| compound | space group | functional | result |
|---|---|---|---|
| BaAgP | I4₁md | r2SCAN+rVV10 | theoretical density 5.95 g/cm³; energy relative to competing phases 36 meV/atom; cohesive energy per atom 3.84 eV/atom |
| VCr₂P | I4̄ | PBE | theoretical density 6.38 g/cm³; energy relative to competing phases 37 meV/atom; cohesive energy per atom 4.73 eV/atom; density of states at the Fermi level 1.04 per eV per atom |